DFT results

mBJ predicts that BaPtO3 in No. 12 (remark: doubtful) has a hole effective mass (harmonic mean over directions) of 2.639 m0. WC predicts that Sc2SiGeO7 in Imma has a hole effective mass (harmonic mean over directions) of 1.660 m0. DFT (LDA) gives Cd4Se3Te in No. 8 (remark: doubtful: the gap is so narrow that the bands may be inverted) a hole effective mass (harmonic mean over directions) of 0.094 m0. DFT-PBEsol predicts that ScSiGeTaO8 in I-4m2 (remark: doubtful) has a hole effective mass (harmonic mean over directions) of 2.889 m0.